r²SCAN run on interstitial H near the interface of Hf0.5Zr0.5O2/SiO2 on Si(001), 0.3 Å into the amorphous SiO2 from interface 4, the lower (001) face of Si against SiO2, bonded to 1 O at charge +1, bonded to 1 Si at charge -1 (remark: one site in one model; its depth differs with its charge; the same calculation in HSE06 missed its lab check) finished: transition level above valence band of Si (+1/-1) = 0.18 eV
HISS run on interstitial H near the interfaces of HfO₂ on an interfacial SiO₂ layer on Si(001), within the amorphous SiO₂ layer, 0.2 Å from its boundary with the upper (001) face of Si (interface 1), q = +1: bound to 2 Si, q = -1: bound to 1 Si (remark: one site in one model; its depth differs with its charge; the same calculation in HSE06 missed its lab check) finished: transition level above valence band of Si (+1/-1) = 0.96 eV
HISS run on Si2=N• dangling bond near the Si₃N₄/Si(001) interface, 4.4 angstroms inside the Si₃N₄ (amorphous) from interface 1 (remark: one site in one model; one charge is only metastable; the same calculation in HSE06 missed its lab check) finished: transition level above valence band of Si (+1/0) = -1.14 eV
TASK run on normal near-interfacial Si-Si bond (H added) in SiO₂-on-Si(001) model 2, 1.9 Å from interface 1 on the Si side (remark: one site in one model; the passivant doesn't stay bonded at the defect; the defect moves or rebonds away from this site; includes a wider rearrangement of the stack; the same calculation in HSE06 missed its lab check) finished: transition level above valence band of Si (+1/0) = 0.53 eV, transition level above valence band of Si (0/-1) = 0.67 eV
TASK run on near-interfacial nitrogen vacancy in the Si₄O₅N₂/Si(001) system, distance to interface 2 = 1.9 Å, in a-Si₄O₅N₂, Si coordination number 3 (remark: one site in one model; one charge is only metastable; a lower state of another sort isn't counted; the same calculation in HSE06 missed its lab check) finished: transition level above valence band of Si (0/-1) = 1.30 eV
r²SCAN run on near-interfacial oxygen vacancy in the HfO₂/Si(001) system, interface 2 (bottom Si(001) face against a-HfO₂), d = 3.2 Å into the HfO₂, site bonded to 3 Hf atoms (remark: one site in one model; one charge is only metastable; the same calculation in HSE06 missed its lab check) finished: transition level above valence band of Si (+1/0) = 0.88 eV